According to DFT (r2SCAN), a (112̄0) slab of wurtzite silver bromide (4.4-Å-thick slab) has an ionization potential of 6.05 eV. In experiments on AgBr (Fm-3m), the ionisation energy is 6 eV (photoemission threshold).
At the hybrid DFT (HSE06) level, a (110) slab of B1 sodium iodide (6.8-Å-thick slab) shows an ionization potential of 6.11 eV. Experiment gives NaI (Fm-3m) an ionisation energy of 7.26 eV (photoelectric threshold).
At the hybrid DFT (HSE06) level, a (100) slab of Al₃PAs₂ (I4̄m2, No. 119) (7.9-Å-thick slab) shows an ionization potential of 5.94 eV.
According to r2SCAN+D4, a (100) slab of ordered Hg₀.₂Zn₀.₈Se₀.₈Te₀.₂ (Imm2, No. 44) (6.3-Å-thick slab) has an ionization potential of 5.62 eV.